Calculated properties

B2GP-PLYP-D3(BJ)//ωB97X-D3(BJ) run on gas-phase dissociative ionization e⁻ + As(NMe2)2 → As(NMe2) + NMe2⁺ (rearranged) + 2 e⁻ (remark: not checked against measurements; a ground state's spin is unsure) finished: 0 K thermochemical limit for the reaction = 8.07 eV
RPBE run on single adatom of Co on Mo(110) with one quarter of its top-layer sites taken by Mn (remark: not checked against measurements; the added element's arrangement is assumed) finished: hopping barrier along the easiest diffusion direction = 0.473 eV